formula  system  method  remark  energy relative to AbA BcB stacking [meV per unit cell]  interlayer spacing between the facing atomic planes [Å]
bilayer of H-WSeTe (Te-W-Se from the bottom) on H-WSeTe (Se-W-Te from the bottom) in AbA AbA stacking  atomic planes listed from the bottom, A/B/C for anions and a/b/c for cations  r2SCAN+rVV10  not checked against measurements  68.08  4.281
bilayer MoSSe at the midpoint between AbA/BcB and AbA/CaC stacking (bottom layer S-Mo-Se, top layer Se-Mo-S, read upward)  with -2% biaxial strain applied, stacking notation starts at the bottom, capitals mark anions  rev-vdW-DF2  not checked against measurements; sensitive to the choice of valence shells  13.68  3.357
a bilayer of WSSe (Se-W-S from the bottom) on WSSe (S-W-Se from the bottom) midway between AbA BcB and AbA CaC stacking  at -2% biaxial strain, sites lettered from the bottom, anions in capitals  optB86b-vdW  not checked against measurements; sensitive to the choice of valence shells  12.65  3.383